We ran r²SCAN on ZrO2:Ca (Pca2₁, 6.25% cation-site substitution, 3.12% of O sites vacant for charge balance) ((001) film, +2% biaxial strain, Zr30Ca2O62 SQS cell, single domain, axis 1 = long axis, axis 3 ∥ P (fluorite reference)) (remark: not checked against measurements; the polar phase is strongly distorted; functionals disagree widely) and found that its effective piezoelectric coefficient d33,f of a clamped film along the film normal is -8.52 pm/V.